- NbTaZr2Si4 in P2/m, +2% biaxial (100) strain at constant perpendicular cell length: optB88-vdW density of states N(E) averaged over approximately EF ± 0.2 eV 0.617 states/eV per atom
- YB6 in Pm-3m, (111)-plane biaxial strain: +2.25%: SCAN density of states N(E) averaged over approximately EF ± 0.2 eV 0.118 states/eV per atom
- NbS2, 2D slab: LDA density of states N(E) averaged over approximately EF ± 0.2 eV 0.592 states/eV per atom
- Ag2ScBaSb4 in P4mm: LDA density of states N(E) averaged over approximately EF ± 0.2 eV 0.546 states/eV per atom
- SnNiCuIn in F-43m, at the lattice parameters of AuCuNiSn: PBEsol density of states N(E) averaged over approximately EF ± 0.2 eV 0.473 states/eV per atom, ⟨vF⟩ 7.164 10⁵ m/s, highest spin moment of any atom 0.000 μB
- MoTiS2Se2 in P3m1: PBE+D3(BJ) (remark: doubtful) density of states N(E) averaged over approximately EF ± 0.2 eV 0.216 states/eV per atom
- HfZrNbN3 in P3m1: r2SCAN density of states N(E) averaged over approximately EF ± 0.2 eV 0.334 states/eV per atom
- CrTaN2 in Pmm2: RPBE density of states N(E) averaged over approximately EF ± 0.2 eV 0.465 states/eV per atom, ⟨vF⟩ 2.464 10⁵ m/s, spin polarization P close to the Fermi level -2.36 %, highest spin moment of any atom 0.496 μB